Simulation summary

- orthorhombic Co₃Mn₅N₂ in Pmm2, [010], [100] shear strain component = +1.2%: DFT-LDA (remark: doubtful) average distance from each atom to its closest neighbor 1.960 Å, shortest N–X distance (X in the first shell) 1.810 Å, maximum distance from N to its first-shell neighbors 1.850 Å